First-principles data

La at the Σ5 symmetric tilt grain boundary on the (310) plane with [001] tilt axis in fcc Cu (most stable site, one solute atom per 0.81 nm²) was studied in DFT (r2SCAN), where its shortest La-Cu distance from the solute equals 2.80 Å, its Bader charge of the La solute equals 1.36 e and its Voronoi volume of the La solute equals 16.7 Å³.